Simulation summary

Formula & Case & Functional & Remark & Result \\
\hline
clean W(110) surface & reaction [Cl]* + Hf(NMe2)4 → NMe2* + [Cl]Hf(NMe2)3 (Hf(NMe2)4 = tetrakis(dimethylamido)hafnium) at a full inhibitor layer of dichlorodimethylsilane (bound by SiMe2Cl2 → SiC2H6* + 2 Cl*; 2.0 per nm²), 1.48 nm² cell, gas at 10 Pa & transition-state theory on r2SCAN+rVV10 & not checked against measurements; from a constrained structure, not a true saddle; with estimated vibrations & log10 of the net turnover frequency in s⁻¹ at 150 °C, neglecting competing reactions -6.2; log10 of the net turnover frequency in s⁻¹ at 250 °C, neglecting competing reactions -6.3; log10 of the net turnover frequency in s⁻¹ at 350 °C, neglecting competing reactions -6.4 \\
clean Ru(0001) surface & reaction [C4H9S]* + HfCp2Me2 → Me* + [C4H9S]Hf(C5H5)2Me (HfCp2Me2 = bis(cyclopentadienyl)dimethylhafnium) at a full inhibitor layer of butanethiol (bound by BuSH → C4H9S* + ½ H2; 5.7 per nm²), 1.57 nm² cell, gas at 10 Pa & transition-state theory on r2SCAN+rVV10 & not checked against measurements; an inhibitor lifts off the surface, over an unknown barrier; from a constrained structure, not a true saddle; the final products' energy is unknown; with estimated vibrations & log10 of the net turnover frequency in s⁻¹ at 150 °C, neglecting competing reactions -74.2; log10 of the net turnover frequency in s⁻¹ at 250 °C, neglecting competing reactions -60.6; log10 of the net turnover frequency in s⁻¹ at 350 °C, neglecting competing reactions -51.4 \\
clean Cu(111) surface & reaction [C2F3O2]* + Ru(tmm)(CO)3 → [C2F3O2]Ru(tmm)(CO)2* + CO (Ru(tmm)(CO)3 = tricarbonyl(trimethylenemethane)ruthenium) at a full inhibitor layer of CF3COOH (bound by CF3COOH → C2O2F3* + ½ H2; 6.1 per nm²), 1.48 nm² cell, gas at 10 Pa & transition-state theory on r2SCAN+rVV10 & not checked against measurements; a higher saddle may lie on the way; a spectator ligand has slipped on or left its metal; with estimated vibrations & log10 of the net turnover frequency in s⁻¹ at 150 °C, neglecting competing reactions -30.2; log10 of the net turnover frequency in s⁻¹ at 250 °C, neglecting competing reactions -24.6; log10 of the net turnover frequency in s⁻¹ at 350 °C, neglecting competing reactions -20.8 \\
Al2O3 (amorphous, bare surface) & reaction [C6H5N]H* + Ru(EtCp)2 → [C6H5N]Ru(EtCp)* + EtCpH (Ru(EtCp)2 = bis(ethylcyclopentadienyl)ruthenium) at a full inhibitor layer of aniline (bound by aniline → C6H6N* + H*; 2.7 per nm²), less one molecule per cell,, 1.11 nm² cell, gas at 10 Pa & transition-state theory on HSE06-D3(BJ)//r2SCAN+rVV10 & not checked against measurements; crowded by its periodic images; one patch of a glass that a learned potential made; with estimated vibrations & log10 of the net turnover frequency in s⁻¹ at 150 °C, neglecting competing reactions -33.2; log10 of the net turnover frequency in s⁻¹ at 250 °C, neglecting competing reactions -25.5; log10 of the net turnover frequency in s⁻¹ at 350 °C, neglecting competing reactions -21.5 \\
wurtzite-type CoO(0001) surface with a bridging OH coverage of 5.7 nm⁻² (model of the native oxide of Co) & reaction O-H* + Hf(NO3)4 → O-Hf(NO3)3* + HNO3, 1.40 nm² cell, gas at 10 Pa & transition-state theory on rev-vdW-DF2//r2SCAN+rVV10 & this method missed its lab check on sticking probabilities; a lower path may exist; includes a rearrangement of the surface; the adsorbed molecule has a nearly broken bond; this method nearly closes the oxide's gap; with estimated vibrations & log10 of the net turnover frequency in s⁻¹ at 150 °C, neglecting competing reactions -2.9; log10 of the net turnover frequency in s⁻¹ at 250 °C, neglecting competing reactions -0.2; log10 of the net turnover frequency in s⁻¹ at 350 °C, neglecting competing reactions 1.6; log10 of the net turnover frequency in s⁻¹ at 450 °C, neglecting competing reactions 2.9 \\
a-SiO2 (4.1 OH/nm²) & reaction O-[C3H9Si]* + Cu(dmap)2 → O-Cu(dmap)* + [C3H9Si]dmap (Cu(dmap)2 = bis(1-dimethylamino-2-propoxo)copper) at a full inhibitor layer of (dimethylamino)trimethylsilane (bound by SiMe3(NMe2) + H* → SiC3H9* + C2H7N; 2.8 per nm²), less one molecule per cell,, 1.45 nm² cell, gas at 10 Pa & transition-state theory on r2SCAN+rVV10 & not checked against measurements; an unconfirmed saddle; one patch of a glass that a learned potential made; the slab has a lower form; with estimated vibrations & log10 of the net turnover frequency in s⁻¹ at 150 °C, neglecting competing reactions -16.2; log10 of the net turnover frequency in s⁻¹ at 250 °C, neglecting competing reactions -13.7; log10 of the net turnover frequency in s⁻¹ at 350 °C, neglecting competing reactions -12.0 \\
amorphous HfO2 with 6.7 OH per nm², carrying the product of O-H* + Mo(NtBu)2(NMe2)2 → O-Mo(NtBu)2(NMe2)* + HNMe2 & reaction Mo(NtBu)2(NMe2)* + H2 → MoH(NtBu)(NHtBu)(NMe2)*, 2.39 nm² cell, gas at 10 Pa & transition-state theory on rev-vdW-DF2//r2SCAN+rVV10 & not checked against measurements; one patch of a glass that a learned potential made; other bonds change too; the product can fall back, so it assumes a further step that takes 1 s; the reference surface relaxed to a lower form; with estimated vibrations & log10 of the net turnover frequency in s⁻¹ at 150 °C, neglecting competing reactions -13.2; log10 of the net turnover frequency in s⁻¹ at 250 °C, neglecting competing reactions -12.8; log10 of the net turnover frequency in s⁻¹ at 350 °C, neglecting competing reactions -12.6; log10 of the net turnover frequency in s⁻¹ at 450 °C, neglecting competing reactions -12.5 \\
bare Ta(110) & reaction Ru(EtCp)2 → C14H17Ru* + H* (by C-H scission; Ru(EtCp)2 = bis(ethylcyclopentadienyl)ruthenium), 1.23 nm² cell, gas at 10 Pa & transition-state theory on optB88-vdW//r2SCAN+rVV10 & r2SCAN+rVV10 missed its lab check on sticking probabilities; assumes that the H is carried off; the adsorbed molecule has a nearly broken bond; with estimated vibrations & log10 of the net turnover frequency in s⁻¹ at 150 °C, neglecting competing reactions 3.2; log10 of the net turnover frequency in s⁻¹ at 250 °C, neglecting competing reactions 4.1; log10 of the net turnover frequency in s⁻¹ at 350 °C, neglecting competing reactions 4.1; log10 of the net turnover frequency in s⁻¹ at 450 °C, neglecting competing reactions 4.1 \\
clean NiAl(110) surface & reaction MoCl5 → MoCl4* + Cl* at a full inhibitor layer of butanethiol (bound by BuSH → C4H9S* + ½ H2; 6.5 per nm²), less one molecule per cell,, 0.92 nm² cell, gas at 10 Pa & transition-state theory on optB88-vdW//r2SCAN+rVV10 & not checked against measurements; each molecule is taken to wait as the bound ion; from a constrained structure, not a true saddle; the adsorbed precursor is ionized, so this holds only at about one per cell; the inhibitors move aside, over an unknown barrier; the product can fall back, so it assumes a further step that takes 1 s; the reference layer relaxed to a lower form; the top may be a constrained point on the way into the layer; with estimated vibrations & log10 of the net turnover frequency in s⁻¹ at 250 °C, neglecting competing reactions -10.2; log10 of the net turnover frequency in s⁻¹ at 400 °C, neglecting competing reactions -9.3; log10 of the net turnover frequency in s⁻¹ at 550 °C, neglecting competing reactions -10.2 \\
a-TiO2 (4.1 OH/nm²) & reaction Ru(acac)2(CO)2 → Ru(acac)2(CO)* + CO (Ru(acac)2(CO)2 = bis(acetylacetonato)dicarbonylruthenium), 1.46 nm² cell, gas at 10 Pa & transition-state theory on r2SCAN+rVV10 & this method missed its lab check on sticking probabilities; a lower, reacted state exists; one patch of a glass that a learned potential made; with estimated vibrations & log10 of the net turnover frequency in s⁻¹ at 150 °C, neglecting competing reactions -6.9; log10 of the net turnover frequency in s⁻¹ at 250 °C, neglecting competing reactions -6.2; log10 of the net turnover frequency in s⁻¹ at 350 °C, neglecting competing reactions -5.7; log10 of the net turnover frequency in s⁻¹ at 450 °C, neglecting competing reactions -5.3 \\
NH2/OH/NH-terminated amorphous Si2N2O (1.7, 3.4 and 3.4 groups/nm², respectively) & reaction O-H* + Ru(EtCp)2 → O-Ru(EtCp)* + EtCpH (Ru(EtCp)2 = bis(ethylcyclopentadienyl)ruthenium) at a full inhibitor layer of (dimethylamino)trimethylsilane (bound by SiMe3(NMe2) + H* → SiC3H9* + C2H7N; 2.5 per nm²), less one molecule per cell,, 1.18 nm² cell, gas at 10 Pa & transition-state theory on HSE06-D3(BJ)//r2SCAN+rVV10 & not checked against measurements; its edge-sharing tetrahedra may be unusually reactive; one patch of a glass that a learned potential made; the slab has a lower form; with estimated vibrations & log10 of the net turnover frequency in s⁻¹ at 150 °C, neglecting competing reactions -27.4; log10 of the net turnover frequency in s⁻¹ at 250 °C, neglecting competing reactions -22.4; log10 of the net turnover frequency in s⁻¹ at 350 °C, neglecting competing reactions -19.1 \\
Cl-terminated Si0.5Ge0.5(100)-(2×1) (one Cl per dimer atom) & reaction Cl* + SiH3Cl → H* + SiH2Cl2, 1.22 nm² cell, gas at 10 Pa & transition-state theory on ωB97M-V//r2SCAN+rVV10 & r2SCAN+rVV10 missed its lab check on sticking probabilities; one random arrangement of the alloy & log10 of the net turnover frequency in s⁻¹ at 150 °C, neglecting competing reactions -15.9; log10 of the net turnover frequency in s⁻¹ at 250 °C, neglecting competing reactions -12.8; log10 of the net turnover frequency in s⁻¹ at 350 °C, neglecting competing reactions -10.7; log10 of the net turnover frequency in s⁻¹ at 450 °C, neglecting competing reactions -9.1 \\
4H-SiC(0001) surface with each outermost Si atom capped by a single H & reaction Ru(PhEt)(Et-chd) → Ru(PhEt)* + Et-chd (Ru(PhEt)(Et-chd) = (1-ethyl-1,4-cyclohexadiene)(ethylbenzene)ruthenium), 0.98 nm² cell, gas at 10 Pa & transition-state theory on HSE06-D3(BJ)//r2SCAN+rVV10 & r2SCAN+rVV10 missed its lab check on sticking probabilities; a lower path may exist; a structure isn't fully relaxed; crowded by its periodic images; on the hexagonally stacked one of this polytype's two terraces; the saddle may be that of another motion & log10 of the net turnover frequency in s⁻¹ at 150 °C, neglecting competing reactions -10.4; log10 of the net turnover frequency in s⁻¹ at 250 °C, neglecting competing reactions -8.4; log10 of the net turnover frequency in s⁻¹ at 350 °C, neglecting competing reactions -7.1; log10 of the net turnover frequency in s⁻¹ at 450 °C, neglecting competing reactions -6.1 \\
clean TiN(100) surface & reaction [C4H9S]* + TiI4 → I* + [C4H9S]TiI3* at a full inhibitor layer of butanethiol (bound by BuSH → C4H9S* + ½ H2; 5.6 per nm²), less one molecule per cell,, 1.78 nm² cell, gas at 10 Pa & transition-state theory on rev-vdW-DF2//r2SCAN+rVV10 & not checked against measurements; from a constrained structure, not a true saddle; in the adsorbed product the ligand only bridges to the surface; other bonds change too; the product can fall back, so it assumes a further step that takes 1 s; the reference layer relaxed to a lower form; the top is only an upper limit; the top may be a constrained point on the way into the layer; the top of the way in, as none of the reaction's own was located; with estimated vibrations & log10 of the net turnover frequency in s⁻¹ at 250 °C, neglecting competing reactions -25.2; log10 of the net turnover frequency in s⁻¹ at 400 °C, neglecting competing reactions -22.7; log10 of the net turnover frequency in s⁻¹ at 550 °C, neglecting competing reactions -21.0 \\
amorphous WO3, OH coverage 4.1 nm⁻² (native WOx model) & reaction C4H10O3P* + H2O → BuPO3H2 + OH* at a full inhibitor layer of butylphosphonic acid (bound by BuPO3H2 + OH* → PC4H10O3* + H2O; 1.4 per nm²), 1.46 nm² cell, gas at 10 Pa & transition-state theory on ωB97M-V//r2SCAN+rVV10 & r2SCAN+rVV10 missed its lab check on layers' densities and losses; an approximate top, which may be no true saddle; an unconfirmed saddle; one patch of a glass that a learned potential made; with estimated vibrations & log10 of the net turnover frequency in s⁻¹ at 150 °C, neglecting competing reactions -15.7; log10 of the net turnover frequency in s⁻¹ at 250 °C, neglecting competing reactions -12.1; log10 of the net turnover frequency in s⁻¹ at 350 °C, neglecting competing reactions -9.6; log10 of the net turnover frequency in s⁻¹ at 450 °C, neglecting competing reactions -7.8 \\
Si(100)-(2×1), with one H on each dimer atom, carrying the product of Si-H* + Ru(C6H6)(chd) → Si-Ru(C6H6)(chd·H)* & reaction Ru(C6H6)(chd·H)* + H2 → RuH(C6H6)* + chd·H2, 1.18 nm² cell, gas at 10 Pa & transition-state theory on HSE06-D3(BJ)//r2SCAN+rVV10 & not checked against measurements; a higher saddle may lie on the way; a lower path may exist; the saddle covers only part of the step & log10 of the net turnover frequency in s⁻¹ at 150 °C, neglecting competing reactions -7.8; log10 of the net turnover frequency in s⁻¹ at 250 °C, neglecting competing reactions -5.6; log10 of the net turnover frequency in s⁻¹ at 350 °C, neglecting competing reactions -4.0; log10 of the net turnover frequency in s⁻¹ at 450 °C, neglecting competing reactions -2.9 \\
native oxide of molybdenum, modeled as amorphous MoO3 with 4.1 OH per nm² & reaction Ru(EtCp)2 → C14H17Ru* + H* (by C-H scission; Ru(EtCp)2 = bis(ethylcyclopentadienyl)ruthenium) at a full inhibitor layer of aniline (bound by aniline + OH* → C6H6N* + H2O; 2.7 per nm²), less one molecule per cell,, 1.46 nm² cell, gas at 10 Pa & transition-state theory on HSE06-D3(BJ)//r2SCAN+rVV10 & not checked against measurements; a structure isn't fully relaxed; from a constrained structure, not a true saddle; one patch of a glass that a learned potential made; the product can fall back, so it assumes a further step that takes 1 s; with estimated vibrations & log10 of the net turnover frequency in s⁻¹ at 150 °C, neglecting competing reactions -11.2; log10 of the net turnover frequency in s⁻¹ at 250 °C, neglecting competing reactions -11.7; log10 of the net turnover frequency in s⁻¹ at 350 °C, neglecting competing reactions -12.1 \\
(3 OH + 1 H2O) per 4 top Ga atoms on GaN(0001) & reaction O-H* + MoCl5 → O-MoCl4* + HCl, 1.05 nm² cell, gas at 10 Pa & transition-state theory on r2SCAN+rVV10 & this method missed its lab check on sticking probabilities; a higher saddle may lie on the way; a lower, reacted state exists; includes a surface proton's move; other bonds change too; the polar slab has an unscreened field; the slab has a lower form & log10 of the net turnover frequency in s⁻¹ at 150 °C, neglecting competing reactions -1.0; log10 of the net turnover frequency in s⁻¹ at 250 °C, neglecting competing reactions 1.6; log10 of the net turnover frequency in s⁻¹ at 350 °C, neglecting competing reactions 2.9; log10 of the net turnover frequency in s⁻¹ at 450 °C, neglecting competing reactions 2.2 \\
hydroxylated hexagonal La2O3(0001) slab with a surface OH concentration of 10.0 nm⁻² & reaction [C6H6N]* + MoCl5 → Cl* + [C6H6N]MoCl4 at a full inhibitor layer of aniline (bound by aniline + OH* → C6H6N* + H2O; 3.3 per nm²), 1.20 nm² cell, gas at 10 Pa & transition-state theory on HSE06-D3(BJ)//r2SCAN+rVV10 & not checked against measurements; from a constrained structure, not a true saddle; its electronic state is in doubt; other bonds change too; the adsorbed precursor is ionized, so this holds only at about one per cell; the constraint may raise the top; the slab has a lower form; the surface has many forms, and lower ones may exist; with estimated vibrations & log10 of the net turnover frequency in s⁻¹ at 250 °C, neglecting competing reactions 4.1; log10 of the net turnover frequency in s⁻¹ at 400 °C, neglecting competing reactions 3.3; log10 of the net turnover frequency in s⁻¹ at 550 °C, neglecting competing reactions 2.5 \\
NH2/NH-terminated amorphous Si3N4 (4.3 NH2/nm², 4.3 NH/nm²) & reaction N-H* + Hf(NMe2)4 → N-Hf(NMe2)3* + HNMe2 (Hf(NMe2)4 = tetrakis(dimethylamido)hafnium) at a full inhibitor layer of phenol (bound by phenol → C6H5O* + H*; 1.7 per nm²), less one molecule per cell,, 1.16 nm² cell, gas at 10 Pa & transition-state theory on optB88-vdW//r2SCAN+rVV10 & not checked against measurements; its edge-sharing tetrahedra may be unusually reactive; one patch of a glass that a learned potential made; the slab has a lower form; with estimated vibrations & log10 of the net turnover frequency in s⁻¹ at 150 °C, neglecting competing reactions 4.1; log10 of the net turnover frequency in s⁻¹ at 250 °C, neglecting competing reactions 3.0; log10 of the net turnover frequency in s⁻¹ at 350 °C, neglecting competing reactions 1.6 \\
pristine Si–Co–Si trilayer-terminated CoSi2(111) & reaction MoCl5 → MoCl4* + Cl* at a full inhibitor layer of aniline (bound by aniline → C6H6N* + H*; 3.6 per nm²), 1.10 nm² cell, gas at 10 Pa & transition-state theory on r2SCAN+rVV10 & not checked against measurements; an unconfirmed saddle; the adsorbed precursor is ionized, so this holds only at about one per cell; the product can fall back, so it assumes a further step that takes 1 s; with estimated vibrations & log10 of the net turnover frequency in s⁻¹ at 250 °C, neglecting competing reactions 4.0; log10 of the net turnover frequency in s⁻¹ at 400 °C, neglecting competing reactions 0.4; log10 of the net turnover frequency in s⁻¹ at 550 °C, neglecting competing reactions -2.3 \\
clean (001) surface of C54-TiSi2 & reaction Hf(NMe2)4 → C8H23HfN4* + H* (by C-H scission; Hf(NMe2)4 = tetrakis(dimethylamido)hafnium) at a full inhibitor layer of butanal (bound by butanal → C4H7O* + H*; 3.8 per nm²), 1.57 nm² cell, gas at 10 Pa & transition-state theory on r2SCAN+rVV10 & not checked against measurements; a product has no bond to the surface, and might desorb; an unconfirmed saddle; assumes that the H is carried off; the inhibitors move aside, over an unknown barrier; the slab has a lower form; with estimated vibrations & log10 of the net turnover frequency in s⁻¹ at 150 °C, neglecting competing reactions -7.9; log10 of the net turnover frequency in s⁻¹ at 250 °C, neglecting competing reactions -7.8; log10 of the net turnover frequency in s⁻¹ at 350 °C, neglecting competing reactions -7.7 \\
clean Pt(111) surface & reaction C4H10O3P* + H2O → BuPO3H2 + OH* at a full inhibitor layer of butylphosphonic acid (bound by BuPO3H2 → PC4H10O3* + ½ H2; 4.8 per nm²), 1.67 nm² cell, gas at 10 Pa & transition-state theory on optB88-vdW//r2SCAN+rVV10 & r2SCAN+rVV10 missed its lab check on layers' densities and losses; a higher saddle may lie on the way; other bonds change too & log10 of the net turnover frequency in s⁻¹ at 150 °C, neglecting competing reactions -21.0; log10 of the net turnover frequency in s⁻¹ at 250 °C, neglecting competing reactions -15.0; log10 of the net turnover frequency in s⁻¹ at 350 °C, neglecting competing reactions -11.0; log10 of the net turnover frequency in s⁻¹ at 450 °C, neglecting competing reactions -8.2 \\
O-precovered Mo(110) (θ = 0.5 ML, threefold hollows, 2×1 structure) & reaction MoO2Cl2 → MoO2Cl* + Cl* at a full inhibitor layer of butanethiol (bound by BuSH → C4H9S* + ½ H2; 5.0 per nm²), 1.82 nm² cell, gas at 10 Pa & transition-state theory on rev-vdW-DF2//r2SCAN+rVV10 & not checked against measurements; from a constrained structure, not a true saddle; the inhibitors move aside, over an unknown barrier; the product can fall back, so it assumes a further step that takes 1 s; the top may be a constrained point on the way into the layer; with estimated vibrations & log10 of the net turnover frequency in s⁻¹ at 250 °C, neglecting competing reactions -17.7; log10 of the net turnover frequency in s⁻¹ at 400 °C, neglecting competing reactions -17.0; log10 of the net turnover frequency in s⁻¹ at 550 °C, neglecting competing reactions -16.6 \\
OH-terminated disordered RuO2 layer on Ru(0001) at 3.8 OH/nm², modelling native ruthenium oxide & reaction MoCl5 → MoCl4* + Cl* at a full inhibitor layer of 3-hexyne (bound by hexyne → C6H10*; 0.6 per nm²), 1.57 nm² cell, gas at 10 Pa & transition-state theory on rev-vdW-DF2//r2SCAN+rVV10 & not checked against measurements; from a constrained structure, not a true saddle; its electronic state is in doubt; one patch of a glass that a learned potential made; the product can fall back, so it assumes a further step that takes 1 s; with estimated vibrations & log10 of the net turnover frequency in s⁻¹ at 250 °C, neglecting competing reactions 0.1; log10 of the net turnover frequency in s⁻¹ at 400 °C, neglecting competing reactions -3.0; log10 of the net turnover frequency in s⁻¹ at 550 °C, neglecting competing reactions -5.1 \\